Computed values

Crystal	Case	Theory	Remark	Result
wurtzite-type Al0.75Sc0.25N with charge-balanced vacancy concentrations of 4.17% on the cation sublattice and 4.17% on the N sublattice	zero pressure, one Al34Sc12N46 SQS, single-domain state	r2SCAN+rVV10	-	piezoelectric constant e33 2.82 C/m²; piezoelectric constant e31 -0.58 C/m²; piezoelectric constant e15 -0.18 C/m²; piezoelectric constant e31,f of a clamped film -2.35 C/m²
polar orthorhombic Pca2_1 phase of HfO2 with 12.5% of its cations replaced by Y clustered on neighbouring sites and 3.12% of its O sites vacant for charge compensation	zero stress, Hf28Y4O62 supercell, single domain, axis 1 ∥ long axis, axis 3 ∥ P (fluorite reference)	HSE06	not checked against measurements; functionals disagree widely	piezoelectric constant e33 0.31 C/m²